Relaxed structures from a DFT study of O2 adsorbed on α-cristobalite SiO2(101) with 4.9 Cl per nm²

They can include metastable forms and reference structures, such as a clean host or a free molecule. Learned potentials proposed many of the starting structures, and made any amorphous part.

A slab (Cl8H8O58Si32, net moment 2 μB), relaxed in r2SCAN+rVV10 with the first 40 atoms held:
106
Lattice="12.8567 0 0 -2.0524 12.6918 0 0 0 26" pbc="T T F"
H 7.08 2.814 5
H 3.353 5.987 5
H -0.375 9.16 5
H 8.755 12.333 5
H 1.73 0.184 5.474
H 10.859 3.357 5.474
H 7.132 6.53 5.474
H 3.405 9.703 5.474
O 5.86 1.102 6.332
O 2.133 4.275 6.332
O 11.262 7.448 6.332
O 7.535 10.621 6.332
Si 6.589 2.542 6.355
Si 2.862 5.715 6.355
Si -0.866 8.888 6.355
Si 8.264 12.061 6.355
Si 2.254 0.294 6.843
O 9.267 0.518 6.773
Si 11.383 3.467 6.843
O 5.539 3.691 6.773
Si 7.656 6.64 6.843
O 1.812 6.864 6.773
Si 3.929 9.813 6.843
O 10.941 10.037 6.773
O 0 2.816 6.898
O 9.129 5.989 6.898
O 5.402 9.162 6.898
O 1.675 12.335 6.898
Si 5.232 0.017 7.345
O 2.383 1.84 7.29
Si 1.505 3.19 7.345
O 11.512 5.013 7.29
Si 10.634 6.363 7.345
O 7.785 8.186 7.29
Si 6.907 9.536 7.345
O 4.058 11.358 7.29
O 7.806 2.577 7.414
O 4.078 5.75 7.414
O 0.351 8.923 7.414
O 9.48 12.096 7.414
Si 9.104 1.718 7.842
Si 5.376 4.892 7.843
Si 1.649 8.064 7.842
Si 10.778 11.237 7.843
O 10.407 2.674 7.866
O 6.68 5.848 7.865
O 2.953 9.02 7.865
O -0.775 12.193 7.865
O 5.264 0.646 8.835
O 1.537 3.817 8.835
O 10.669 6.993 8.834
O 6.939 10.167 8.834
O 8.905 1.109 9.321
O 5.183 4.292 9.326
O 1.45 7.457 9.322
O 10.58 10.631 9.323
Si 4.773 0.385 10.349
Si 10.178 6.732 10.349
Si 6.449 9.904 10.349
O 0.317 2.12 10.392
Si 1.046 3.559 10.35
O 9.45 5.293 10.387
O 5.725 8.462 10.384
O 1.992 11.638 10.39
O 11.049 0.61 10.787
Si 9.574 1.269 10.783
O 3.727 1.533 10.785
O 7.324 3.792 10.799
Si 5.847 4.446 10.792
O 0.004 4.711 10.784
O 3.595 6.959 10.786
Si 2.12 7.616 10.784
O 9.134 7.883 10.783
O -0.134 10.13 10.79
Si -1.609 10.789 10.787
O 5.405 11.053 10.789
O 9.724 2.825 11.184
O 5.99 6 11.209
O 2.268 9.172 11.189
O -1.46 12.345 11.192
Si 12.531 0.969 11.317
Si 8.812 4.144 11.316
Si 5.076 7.321 11.317
Si 1.35 10.489 11.317
O 6.027 0.453 11.363
O 2.299 3.625 11.366
O 11.43 6.799 11.366
O 7.702 9.972 11.364
O 8.626 0.508 11.838
Si 3.576 2.756 11.833
O 4.899 3.673 11.836
Si -0.148 5.933 11.834
O 1.174 6.854 11.84
Si 8.979 9.104 11.833
O 10.301 10.026 11.841
Si 5.252 12.279 11.833
Cl 12.454 1.573 13.245
Cl 8.761 4.748 13.245
Cl 4.991 7.956 13.235
Cl 1.278 11.092 13.245
Cl 3.299 2.079 13.71
Cl -0.42 5.253 13.711
Cl 8.697 8.421 13.707
Cl 4.975 11.607 13.713
O 5.566 4.811 14.594
O 6.084 5.442 15.48

A slab (Cl8H8O58Si32, net moment 2 μB), relaxed in r2SCAN+rVV10 with the first 40 atoms held:
106
Lattice="12.8567 0 0 -2.0524 12.6918 0 0 0 26" pbc="T T F"
H 7.08 2.814 5
H 3.353 5.987 5
H -0.375 9.16 5
H 8.755 12.333 5
H 1.73 0.184 5.474
H 10.859 3.357 5.474
H 7.132 6.53 5.474
H 3.405 9.703 5.474
O 5.86 1.102 6.332
O 2.133 4.275 6.332
O 11.262 7.448 6.332
O 7.535 10.621 6.332
Si 6.589 2.542 6.355
Si 2.862 5.715 6.355
Si -0.866 8.888 6.355
Si 8.264 12.061 6.355
Si 2.254 0.294 6.843
O 9.267 0.518 6.773
Si 11.383 3.467 6.843
O 5.539 3.691 6.773
Si 7.656 6.64 6.843
O 1.812 6.864 6.773
Si 3.929 9.813 6.843
O 10.941 10.037 6.773
O 0 2.816 6.898
O 9.129 5.989 6.898
O 5.402 9.162 6.898
O 1.675 12.335 6.898
Si 5.232 0.017 7.345
O 2.383 1.84 7.29
Si 1.505 3.19 7.345
O 11.512 5.013 7.29
Si 10.634 6.363 7.345
O 7.785 8.186 7.29
Si 6.907 9.536 7.345
O 4.058 11.358 7.29
O 7.806 2.577 7.414
O 4.078 5.75 7.414
O 0.351 8.923 7.414
O 9.48 12.096 7.414
Si 9.104 1.718 7.842
Si 5.376 4.891 7.842
Si 1.649 8.064 7.842
Si 10.778 11.237 7.842
O 10.407 2.674 7.865
O 6.679 5.847 7.865
O 2.952 9.02 7.865
O -0.775 12.193 7.865
O 5.265 0.646 8.834
O 1.539 3.82 8.834
O 10.667 6.992 8.834
O 6.94 10.165 8.835
O 8.908 1.113 9.324
O 5.178 4.286 9.323
O 1.451 7.46 9.323
O 10.581 10.632 9.323
Si 4.774 0.393 10.35
Si 1.048 3.567 10.349
O 0.317 2.13 10.396
O 9.447 5.303 10.4
Si 10.177 6.74 10.35
O 5.72 8.474 10.397
Si 6.45 9.912 10.35
O 1.992 11.647 10.397
O 11.051 0.618 10.792
Si 9.576 1.276 10.787
O 3.733 1.547 10.78
O 7.323 3.79 10.786
Si 5.848 4.449 10.785
O 0.007 4.722 10.779
O 3.596 6.963 10.788
Si 2.121 7.621 10.786
O 9.136 7.895 10.78
O -0.132 10.135 10.788
Si -1.606 10.795 10.785
O 5.408 11.066 10.782
O 9.723 2.833 11.188
O 5.997 6.005 11.187
O 2.27 9.178 11.187
O -1.456 12.352 11.184
Si 12.535 0.975 11.318
Si 8.804 4.149 11.32
Si 5.079 7.321 11.319
Si 1.351 10.493 11.318
O 6.028 0.462 11.365
O 2.302 3.635 11.364
O 11.432 6.811 11.363
O 7.704 9.982 11.365
O 8.627 0.516 11.841
Si 3.579 2.767 11.832
O 4.901 3.688 11.842
Si -0.148 5.941 11.831
O 1.174 6.861 11.843
Si 8.982 9.115 11.832
O 10.303 10.037 11.842
Si 5.254 12.286 11.832
Cl 12.465 1.57 13.249
Cl 5.002 7.917 13.249
Cl 1.274 11.091 13.248
Cl 8.724 4.742 13.251
Cl 3.3 2.083 13.706
Cl -0.434 5.252 13.703
Cl 8.703 8.429 13.706
Cl 4.974 11.602 13.707
O 9.989 2.171 15.639
O 10.595 3.204 15.776

A slab (Cl8H8O58Si32, net moment 2 μB), relaxed in r2SCAN+rVV10 with the first 40 atoms held:
106
Lattice="12.8567 0 0 -2.0524 12.6918 0 0 0 26" pbc="T T F"
H 7.08 2.814 5
H 3.353 5.987 5
H -0.375 9.16 5
H 8.755 12.333 5
H 1.73 0.184 5.474
H 10.859 3.357 5.474
H 7.132 6.53 5.474
H 3.405 9.703 5.474
O 5.86 1.102 6.332
O 2.133 4.275 6.332
O 11.262 7.448 6.332
O 7.535 10.621 6.332
Si 6.589 2.542 6.355
Si 2.862 5.715 6.355
Si -0.866 8.888 6.355
Si 8.264 12.061 6.355
Si 2.254 0.294 6.843
O 9.267 0.518 6.773
Si 11.383 3.467 6.843
O 5.539 3.691 6.773
Si 7.656 6.64 6.843
O 1.812 6.864 6.773
Si 3.929 9.813 6.843
O 10.941 10.037 6.773
O 0 2.816 6.898
O 9.129 5.989 6.898
O 5.402 9.162 6.898
O 1.675 12.335 6.898
Si 5.232 0.017 7.345
O 2.383 1.84 7.29
Si 1.505 3.19 7.345
O 11.512 5.013 7.29
Si 10.634 6.363 7.345
O 7.785 8.186 7.29
Si 6.907 9.536 7.345
O 4.058 11.358 7.29
O 7.806 2.577 7.414
O 4.078 5.75 7.414
O 0.351 8.923 7.414
O 9.48 12.096 7.414
Si 9.103 1.718 7.843
Si 5.376 4.891 7.842
Si 1.649 8.065 7.843
Si 10.778 11.237 7.842
O 10.407 2.674 7.866
O 6.679 5.847 7.865
O 2.953 9.021 7.865
O -0.775 12.193 7.865
O 5.264 0.647 8.834
O 1.537 3.819 8.835
O 10.666 6.991 8.835
O 6.942 10.166 8.834
O 8.905 1.111 9.323
O 5.177 4.283 9.321
O 1.456 7.465 9.326
O 10.579 10.63 9.322
Si 4.774 0.384 10.348
Si 1.046 3.557 10.349
Si 10.175 6.731 10.35
Si 6.452 9.905 10.348
O 0.319 2.117 10.388
O 9.446 5.292 10.39
O 5.724 8.465 10.386
O 1.998 11.634 10.383
O 11.049 0.611 10.788
Si 9.574 1.269 10.786
O 3.73 1.532 10.789
O 7.322 3.782 10.786
Si 5.847 4.441 10.783
O -0.002 4.704 10.785
O 3.597 6.964 10.799
Si 2.12 7.618 10.792
O 9.133 7.882 10.785
O -0.132 10.131 10.784
Si -1.608 10.789 10.784
O 5.407 11.054 10.784
O 9.722 2.825 11.191
O 5.997 5.997 11.184
O 2.262 9.172 11.21
O -1.46 12.344 11.189
Si 12.533 0.969 11.316
Si 8.804 4.142 11.316
Si 5.085 7.317 11.316
Si 1.348 10.493 11.316
O 6.028 0.452 11.363
O 2.3 3.625 11.363
O 11.428 6.797 11.365
O 7.703 9.971 11.366
O 8.627 0.506 11.841
Si 3.578 2.759 11.833
O 4.9 3.679 11.838
Si -0.151 5.928 11.833
O 1.172 6.844 11.835
Si 8.982 9.104 11.834
O 10.304 10.025 11.839
Si 5.253 12.276 11.833
Cl 12.46 1.575 13.243
Cl 8.727 4.746 13.244
Cl 5.034 7.921 13.244
Cl 1.263 11.128 13.234
Cl 3.299 2.089 13.713
Cl -0.428 5.252 13.711
Cl 8.709 8.425 13.711
Cl 4.97 11.594 13.707
O 1.835 7.983 14.601
O 2.417 8.627 15.437

A slab (Cl8H8O58Si32, net moment 2 μB), relaxed in r2SCAN+rVV10 with the first 40 atoms held:
106
Lattice="12.8567 0 0 -2.0524 12.6918 0 0 0 26" pbc="T T F"
H 7.08 2.814 5
H 3.353 5.987 5
H -0.375 9.16 5
H 8.755 12.333 5
H 1.73 0.184 5.474
H 10.859 3.357 5.474
H 7.132 6.53 5.474
H 3.405 9.703 5.474
O 5.86 1.102 6.332
O 2.133 4.275 6.332
O 11.262 7.448 6.332
O 7.535 10.621 6.332
Si 6.589 2.542 6.355
Si 2.862 5.715 6.355
Si -0.866 8.888 6.355
Si 8.264 12.061 6.355
Si 2.254 0.294 6.843
O 9.267 0.518 6.773
Si 11.383 3.467 6.843
O 5.539 3.691 6.773
Si 7.656 6.64 6.843
O 1.812 6.864 6.773
Si 3.929 9.813 6.843
O 10.941 10.037 6.773
O 0 2.816 6.898
O 9.129 5.989 6.898
O 5.402 9.162 6.898
O 1.675 12.335 6.898
Si 5.232 0.017 7.345
O 2.383 1.84 7.29
Si 1.505 3.19 7.345
O 11.512 5.013 7.29
Si 10.634 6.363 7.345
O 7.785 8.186 7.29
Si 6.907 9.536 7.345
O 4.058 11.358 7.29
O 7.806 2.577 7.414
O 4.078 5.75 7.414
O 0.351 8.923 7.414
O 9.48 12.096 7.414
Si 9.104 1.718 7.843
Si 5.376 4.891 7.842
Si 1.649 8.065 7.843
Si 10.778 11.237 7.842
O 10.407 2.674 7.866
O 6.679 5.847 7.865
O 2.953 9.02 7.865
O -0.775 12.193 7.865
O 5.263 0.646 8.835
O 1.538 3.819 8.834
O 10.665 6.992 8.834
O 6.943 10.168 8.834
O 8.906 1.113 9.323
O 5.177 4.284 9.322
O 1.456 7.463 9.327
O 10.58 10.631 9.322
Si 4.774 0.388 10.35
Si 1.047 3.561 10.349
Si 10.175 6.735 10.349
Si 6.449 9.907 10.347
O 0.318 2.123 10.392
O 9.447 5.296 10.395
O 5.719 8.469 10.38
O 1.995 11.639 10.392
O 11.049 0.614 10.788
Si 9.574 1.272 10.786
O 3.732 1.54 10.787
O 7.322 3.786 10.785
Si 5.847 4.445 10.783
O 0.001 4.712 10.779
O 3.596 6.965 10.802
Si 2.12 7.62 10.793
O 9.132 7.887 10.783
O -0.133 10.133 10.788
Si -1.608 10.791 10.785
O 5.406 11.058 10.782
O 9.722 2.828 11.191
O 5.998 6.002 11.183
O 2.263 9.174 11.206
O -1.459 12.347 11.187
Si 12.533 0.972 11.317
Si 8.804 4.144 11.318
Si 5.085 7.321 11.314
Si 1.348 10.495 11.321
O 6.029 0.456 11.363
O 2.3 3.63 11.364
O 11.43 6.805 11.361
O 7.699 9.972 11.367
O 8.627 0.508 11.841
Si 3.578 2.764 11.833
O 4.9 3.685 11.839
Si -0.153 5.932 11.829
O 1.172 6.848 11.841
Si 8.98 9.108 11.833
O 10.3 10.031 11.839
Si 5.253 12.28 11.832
Cl 12.459 1.571 13.246
Cl 8.722 4.745 13.246
Cl 5.041 7.933 13.24
Cl 1.266 11.116 13.243
Cl 3.3 2.09 13.712
Cl -0.443 5.246 13.701
Cl 8.711 8.427 13.71
Cl 4.971 11.599 13.707
O 1.797 8.011 14.687
O 2.266 6.942 14.99
